Simulation summary

## KZn4P3 in R-3m, Cu substituting for Zn (4-fold site), 1 in 16
vdW-DF-cx results
remark: doubtful: it includes the strain energy of another functional's geometry
substitution energy: 0.34 eV

## PtPd9Sn2 in P4/mmm, Bi replacing Sn, 1 in 4
r²SCAN results
substitution energy: 1.08 eV